DFT results

We ran DFT-r2SCAN on the Ga_Al-N_i associate in wurtzite AlN (charge state +1, Cs symmetry) and found that its length of the defect's N-N bond is 1.270 Å and its net μ_spin is 2 Bohr magnetons.